- gas-phase ligand-exchange reaction PtH3F3 + BH3 → PtH4F2 + BH2F: ωB97X-D3(BJ) r(B–F) for the bond formed in the second product 1.32 Å, Mayer's bond order for the new boron-fluorine bond in the second-listed product 1.21, charge on the boron centre in the second product by Hirshfeld partitioning 0.26 e